Compound & Space group & Case & Functional & Remark & Result \\
\hline
Co$_{3}$Si & P6$_{3}$/mmc & - & vdW-DF3-opt2 & - & density of electronic states g(E) within roughly 0.4 eV on either side of the Fermi level 1.276 states/eV per atom \\
Ga$_{3}$Cu$_{2}$Ca & P6/mmm & neutral antisite Ga on the Cu sublattice, 36-atom supercell & HISS & - & density of electronic states g(E) within roughly 0.4 eV on either side of the Fermi level 0.190 states/eV per atom \\
Ga$_{6}$Sr & P4/mmm & - & PBEsol & - & density of electronic states g(E) within roughly 0.4 eV on either side of the Fermi level 0.300 states/eV per atom \\
CoRuMgGe & F$\bar{4}$3m & - & HSE06 & - & density of electronic states g(E) within roughly 0.4 eV on either side of the Fermi level 0.268 states/eV per atom \\
Zn$_{2}$Co$_{2}$Ir$_{2}$TiHf & P$\bar{4}$m2 & Mg atom occupying a Ti lattice site, 1 out of 4 & r2SCAN+SOC & - & density of electronic states g(E) within roughly 0.4 eV on either side of the Fermi level 0.314 states/eV per atom \\
Al$_{3}$Ni$_{3}$PtCo & Pm & - & AM05 & - & density of electronic states g(E) within roughly 0.4 eV on either side of the Fermi level 0.623 states/eV per atom \\
TaGe2 & Fmmm & - & HSE06 & - & density of electronic states g(E) within roughly 0.4 eV on either side of the Fermi level 0.237 states/eV per atom \\
TiWCo8Al2 & P3m1 & neutral Ti-on-Co antisite (site 2 of 4), 36-atom cell & PBEsol & - & density of electronic states g(E) within roughly 0.4 eV on either side of the Fermi level 1.217 states/eV per atom; spin polarization near E$_{F}$ -10.16 %; total spin moment per cell 8.536 μB; maximum atom-resolved spin moment 0.908 μB \\
In$_{2}$Au & P31m & Pd atom occupying an Au lattice site (site 1 of 2), 1 out of 9 & optB88-vdW & - & density of electronic states g(E) within roughly 0.4 eV on either side of the Fermi level 0.408 states/eV per atom \\
Mn$_{4}$ZrCaSi$_{4}$ & P4/mmm & Al atom occupying a Si lattice site (site 2 of 2), 1 out of 16 & PBEsol & - & density of electronic states g(E) within roughly 0.4 eV on either side of the Fermi level 0.641 states/eV per atom; total spin moment per cell 30.02 μB; maximum atom-resolved spin moment 1.963 μB \\
Cr3Si-type trimolybdenum silicide & - & Al atom occupying a Mo lattice site, 1 out of 24 & HSE06 & - & density of electronic states g(E) within roughly 0.4 eV on either side of the Fermi level 0.381 states/eV per atom \\
Zn$_{8}$V & I4/mmm & - & WC & - & density of electronic states g(E) within roughly 0.4 eV on either side of the Fermi level 0.512 states/eV per atom; spin polarization near E$_{F}$ 16.11 %; maximum atom-resolved spin moment 1.055 μB \\
InVSc$_{2}$N & P4/mmm & - & r2SCAN & - & density of electronic states g(E) within roughly 0.4 eV on either side of the Fermi level 0.539 states/eV per atom; spin polarization near E$_{F}$ 15.99 %; maximum atom-resolved spin moment 1.657 μB \\
In$_{4}$Pd$_{3}$Pt & R3 & neutral antisite Pd on the In sublattice (next to 6 In, 6 Pd and 1 Pt), 32-atom supercell & mTASK & - & density of electronic states g(E) within roughly 0.4 eV on either side of the Fermi level 0.355 states/eV per atom \\
W$_{3}$TaSe$_{5}$Te$_{3}$ & P3m1 & neutral interstitial Se, 48-atom supercell & MVS & doubtful: the cells may differ in a second way, such as a distortion that only some of them made, so their differences needn't come from the stated change & density of electronic states g(E) within roughly 0.4 eV on either side of the Fermi level 0.320 states/eV per atom \\
β-AuTi$_{3}$ & - & vanadium atom occupying an Au lattice site, 1 out of 8 & r2SCAN+SOC & - & density of electronic states g(E) within roughly 0.4 eV on either side of the Fermi level 1.172 states/eV per atom \\
Ta$_{2}$LaKO$_{6}$ & Fm$\bar{3}$m & Sr atom occupying a K lattice site, 1 out of 4 & PBEsol & - & density of electronic states g(E) within roughly 0.4 eV on either side of the Fermi level 0.308 states/eV per atom \\
Ga$_{8}$Pt$_{6}$Si & R$\bar{3}$ & neutral Ga vacancy (11-fold site), 30-atom supercell & PBEsol & - & density of electronic states g(E) within roughly 0.4 eV on either side of the Fermi level 0.248 states/eV per atom \\
Al$_{4}$Cu$_{2}$Ir$_{2}$Ru & C2 & Mn atom occupying a Ru lattice site, 1 out of 4 & r2SCAN & - & density of electronic states g(E) within roughly 0.4 eV on either side of the Fermi level 0.555 states/eV per atom; spin polarization near E$_{F}$ 3.63 %; total spin moment per cell 4.025 μB; maximum atom-resolved spin moment 2.778 μB \\
Nb$_{4}$TaSe$_{2}$S$_{2}$ & C2/m & Br atom occupying a S lattice site, 1 out of 6 & HSE06 & - & density of electronic states g(E) within roughly 0.4 eV on either side of the Fermi level 0.393 states/eV per atom \\
Al$_{2}$Rh$_{4}$FeMg & P4/mmm & neutral Fe vacancy, 32-atom supercell & optB88-vdW & - & density of electronic states g(E) within roughly 0.4 eV on either side of the Fermi level 0.451 states/eV per atom; spin polarization near E$_{F}$ 4.35 %; total spin moment per cell 12.22 μB; maximum atom-resolved spin moment 3.065 μB \\
Ba2LaTi2O7 & I4/mmm & neutral O vacancy (site 2 of 3), 24-atom cell & HSE06 & - & density of electronic states g(E) within roughly 0.4 eV on either side of the Fermi level 0.256 states/eV per atom \\
In$_{2}$IrO$_{6}$ & P4$_{2}$/mnm & - & r2SCAN+D3(BJ) & - & density of electronic states g(E) within roughly 0.4 eV on either side of the Fermi level 0.355 states/eV per atom; spin polarization near E$_{F}$ 35.87 %; maximum atom-resolved spin moment 0.506 μB \\
IrHf$_{2}$ & I4/mcm & Ag atom occupying an Ir lattice site, 25% Ag-doped & r2SCAN & - & density of electronic states g(E) within roughly 0.4 eV on either side of the Fermi level 1.006 states/eV per atom \\